DFT results

* Ir2Rh in I41/amd, (001) surface, 22.9 Å film: optB88-vdW D(E) averaged from about 0.2 eV below to about 0.2 eV above E_F 1.113 states/eV per atom
* monoclinic IrRhAl₄ in C2/m, No. 12, (010) slab, 3.6 Å slab: r2SCAN (remark: doubtful) D(E) averaged from about 0.2 eV below to about 0.2 eV above E_F 0.337 states/eV per atom
* monoclinic BaAu₄As₂ in C2/m, No. 12: HSE06 D(E) averaged from about 0.2 eV below to about 0.2 eV above E_F 0.197 states/eV per atom
* orthorhombic NpSi in Cmcm, No. 63, (001) slab, 6.8 Å slab: r2SCAN D(E) averaged from about 0.2 eV below to about 0.2 eV above E_F 1.931 states/eV per atom
* Y3Rh2Sn, (101) film, about 10 Å thick (on the ordered crystal's own axes), with Pt for the outermost Rh: HSEsol D(E) averaged from about 0.2 eV below to about 0.2 eV above E_F 0.463 states/eV per atom
* hexagonal Ta₂Ni₃Ge in P6₃/mmc, No. 194, (101̄0) slab, 4.2 Å slab: r2SCAN D(E) averaged from about 0.2 eV below to about 0.2 eV above E_F 1.181 states/eV per atom
* CrB-type YGe, (100) slab, 4.2 Å slab: PBEsol+D3(BJ) D(E) averaged from about 0.2 eV below to about 0.2 eV above E_F 0.638 states/eV per atom
* tetragonal Ta₅Ru₃ in P4/mmm, No. 123, (110) slab, 6.7 Å slab: r2SCAN D(E) averaged from about 0.2 eV below to about 0.2 eV above E_F 0.889 states/eV per atom
* FeCo3Ni2 in C2/m, (110) surface, 9.6 Å film: r2SCAN D(E) averaged from about 0.2 eV below to about 0.2 eV above E_F 0.825 states/eV per atom, DOS spin polarization near E_F -67.32 %, largest atomic spin magnetic moment 3.039 μB
* HfRhAs, film with its surfaces parallel to the (101̄0) planes, slab thickness of about 11 Å, surface indexed in the ordered cell: HSE06 D(E) averaged from about 0.2 eV below to about 0.2 eV above E_F 0.425 states/eV per atom
* rhombohedral Ti₂CAs in R3̄m, No. 166, (112̄0) slab, 7.9 Å slab: r2SCAN+SOC D(E) averaged from about 0.2 eV below to about 0.2 eV above E_F 0.361 states/eV per atom
* WPd2Ag in P4/mmm, (110) surface, 7.9 Å film: HSE12s D(E) averaged from about 0.2 eV below to about 0.2 eV above E_F 0.433 states/eV per atom
* ScNb2Si2 in P4/mbm, (100) surface, 6.9 Å film: BEEF-vdW D(E) averaged from about 0.2 eV below to about 0.2 eV above E_F 1.032 states/eV per atom
* orthorhombic La₂IrPd in Amm2, No. 38, (010) slab, 7.9 Å slab: r2SCAN D(E) averaged from about 0.2 eV below to about 0.2 eV above E_F 0.735 states/eV per atom
* orthorhombic TiMnSb in Pnma, No. 62, (010) slab, 7.6 Å slab: r2SCAN (remark: doubtful) D(E) averaged from about 0.2 eV below to about 0.2 eV above E_F 0.422 states/eV per atom, DOS spin polarization near E_F -98.33 %, largest atomic spin magnetic moment 3.966 μB
* orthorhombic LaPd₂Au in Pmma, No. 51: vdW-DF D(E) averaged from about 0.2 eV below to about 0.2 eV above E_F 0.299 states/eV per atom